{"compound": "gaseous RuH(hfac)(CO)2", "system": "name: dicarbonyl(hexafluoroacetylacetonato)hydridoruthenium", "method": "ωB97X-D3(BJ)", "maximum C-Ru-O angle [°]": 178, "H-Ru-O bond angle [°]": 97, "O–Ru–O valence angle [°]": 87}